{"compound": "low-density amorphous InGaZnO₄ (5.24 g/cm³)", "system": "In atom (bonded to 5 O; 3.95 Å from the defect) at an O vacancy (charge +2; the missing O was bonded to 2 In and 2 Zn; nearest metals Zn at 2.3 Å, In at 2.5 Å, Zn at 3.1 Å, Ga at 3.3 Å and In at 3.3 Å)", "method": "HSE06 on r2SCAN geometries", "remark": "such values missed their lab check, which had only other elements; a learned potential made the glass; the sign means little, as η is near 1", "quadrupole coupling C_Q of ¹¹⁵In [MHz]": 236}